PbBi₂S₄ (space group R3̄m) was studied in BEEF-vdW, where its hole effective mass (harmonic mean over directions) equals 0.815 m₀. Within MACE-MPA-0 (machine-learned potential), substitutional nitrogen on the sulfur site (site 2 of 3) in lithium tetrathiophosphate (space group Pmn2₁) (1-in-16 replacement) is found to have an energy of substitution of 1.19 eV. YZrCo₂ (space group P4/mmm) was studied in HSE06, where its density of states within about 0.4 eV of the Fermi energy equals 0.463 states/eV per atom, its degree of spin polarisation around E_F equals 20.64 % and its largest on-site spin moment equals 1.651 Bohr magnetons. Within PBEsol, substitutional cobalt on the lithium site in LiCaGaN₂ (space group P2₁/c) (with 25% cobalt) is found to have a calculated widest DOS gap near the Fermi level E_F of 0.213 eV and a calculated energy gap between occupied and unoccupied states of 0.213 eV.